Computed values

CaCd2Al [Cmcm] by r2SCAN meta-GGA => net magnetic moment μ 0.00 Bohr magnetons per atom
dibromodichlorosilane [P2₁/c, #14] by rev-vdW-DF2 => net magnetic moment μ 0.00 Bohr magnetons per atom
CoRh₄Si₂ [R-3m, #166] by r2SCAN meta-GGA => net magnetic moment μ 0.00 Bohr magnetons per atom
NiC2O4 [P21/c] by r2SCAN+U => net magnetic moment μ 0.00 Bohr magnetons per atom
Zr2CuSb3 [P-4m2] by HSEsol => net magnetic moment μ 0.00 Bohr magnetons per atom
BaZnGe [P63/mmc] by r2SCAN meta-GGA => net magnetic moment μ 0.00 Bohr magnetons per atom
MnRu₃Si₈ [C2/m, #12] by r2SCAN meta-GGA => net magnetic moment μ 0.00 Bohr magnetons per atom
Ca2NdRuO6 [Pc] by r2SCAN+rVV10 (remark: 4f moments left out) => net magnetic moment μ 0.00 Bohr magnetons per atom
Al₂DyNi [Cmcm, #63] by r2SCAN meta-GGA (remark: 4f moments left out) => net magnetic moment μ 0.00 Bohr magnetons per atom
cubic antiperovskite Mg₃NSb by r2SCAN meta-GGA => net magnetic moment μ 0.00 Bohr magnetons per atom
SrCeH5 [Cc] by r2SCAN meta-GGA (remark: the magnetic order is undecided) => net magnetic moment μ 0.14 Bohr magnetons per atom
yttrium thiophosphate [I4₁/acd, #142] by HSE06 hybrid DFT => net magnetic moment μ 0.00 Bohr magnetons per atom
HfPdH [Cmcm] by r2SCAN meta-GGA => net magnetic moment μ 0.00 Bohr magnetons per atom
chalcopyrite silver aluminum telluride by r2SCAN meta-GGA => net magnetic moment μ 0.00 Bohr magnetons per atom
K2NHS2O6 [C2/c] by r2SCAN meta-GGA => net magnetic moment μ 0.00 Bohr magnetons per atom
monoclinic gallium(III) sulfide by r2SCAN meta-GGA => net magnetic moment μ 0.00 Bohr magnetons per atom
Ti3Nb2C4 [C2/m] by r2SCAN meta-GGA => net magnetic moment μ 0.00 Bohr magnetons per atom
germanium selenide [R-3m, #166] by r2SCAN+rVV10 => net magnetic moment μ 0.00 Bohr magnetons per atom
MgOs₂Ta [Fm-3m, #225] by r2SCAN meta-GGA => net magnetic moment μ 0.00 Bohr magnetons per atom
CrSb₅Ti₁₀ [I422, #97] by r2SCAN meta-GGA => net magnetic moment μ 0.00 Bohr magnetons per atom
CuTe₂Zn [I-42d, #122] by r2SCAN+rVV10 => net magnetic moment μ 0.00 Bohr magnetons per atom
SnTi₃ [Pm-3m, #221] by r2SCAN meta-GGA => net magnetic moment μ 1.00 Bohr magnetons per atom
D022 vanadium trialuminide [I4/mmm, #139] by r2SCAN meta-GGA => net magnetic moment μ 0.00 Bohr magnetons per atom
CuInMg₂S₄ [I-42m, #121] by r2SCAN meta-GGA => net magnetic moment μ 0.00 Bohr magnetons per atom